We ran PBEsol on Pd at the Pt position in CoPt2Cu intermetallic [Pmmm] (25% Pd-doped) and found that its lattice constant a is 2.704 Å, its lattice constant b is 3.573 Å, its lattice constant c is 5.408 Å, its mean distance from the doped site to its 12 nearest neighbours is 2.648 Å and its change in volume per atom is -0.495 %.
When a (010)-oriented surface of Bi4PO4Cl [C2/m] (thickness t = 5.8 Å) is calculated with SevenNet-l3i5 (machine-learned potential), the surface energy is 0.4 J/m².
When a (11-20)-oriented surface of Mg2SSe [P3m1] (thickness t = 4.1 Å) is calculated with PBE+D3(BJ), the electron affinity is 3.2 eV.
When a sheet of BP [Fmm2] (2 layers) is calculated with r²SCAN+rVV10, the ionization potential is 5.1 eV.
We ran MACE-MPA-0 (machine-learned potential) on Mn3Co3AsSb2 [P-62m] and found that its bulk modulus is 111 GPa.
When Si substituting for As in Th4AsP3 [Im-3m] (1 in 4) is calculated with r2SCAN, the density of states within about 0.4 eV of the Fermi level is 0.655 states/eV per atom.
We ran HSE06@PBE on selenium disulfide [C2] and found that its computed band gap is 2.1 eV.
We ran r2SCAN on a film, in (110) orientation, of tungsten (~13 Å thick) and found that its work function is 4.9 eV.
When the (0001) surface of Mn3Ir [P63/mmc] (8.0 Å film) is calculated with RPBE (remark: doubtful), the work function is 4.8 eV.
We ran LDA on a (11-20)-oriented surface of IGZO [R3m] (thickness t = 4.9 Å) and found that its mean distance to the nearest neighbour is 1.918 Å, its distance between the film's outermost nuclei is 3.498 Å and its shortest distance between two atoms is 1.826 Å.
We ran PBE0@PBE on a (100)-oriented surface of GeSiO4 [Pmn2_1] (thickness t = 4.1 Å) and found that its computed band gap is 2.9 eV.
We ran PBEsol on CdZn4S4Se [R3m] and found that its volume is 21 Å³ per atom.
We ran LDA on the (010) surface of In3AlAs4 [Cm] (10.5 Å film) and found that its mean distance to the nearest neighbour is 2.513 Å, its distance between the film's outermost nuclei is 9.028 Å and its shortest distance between two atoms is 2.416 Å.
When a (110)-oriented surface of zirconium titanium carbide (ZrTiC2) [P4/mmm] (thickness t = 9.1 Å) is calculated with r2SCAN (remark: doubtful: it includes the strain energy of another functional's geometry), the surface energy is 1.6 J/m².
We ran r2SCAN on the (110) surface of MgTe [Fm-3m] (12.5 Å film) and found that its mean distance to the nearest neighbour is 2.827 Å, its distance between the film's outermost nuclei is 10.86 Å and its shortest distance between two atoms is 2.768 Å.
When a (001)-oriented surface of tungsten molybdenum silicide (W2MoSi6) [C222] (thickness t = 19.9 Å) is calculated with PBEsol (remark: doubtful: it includes the strain energy of another functional's geometry), the surface energy is 2.3 J/m².